Within DFT-r2SCAN, a small hole polaron in AlAsSeZn (R3m, no. 160) (remark: no self-trapped carrier was found) is found to have a trapping energy of 0.00 eV.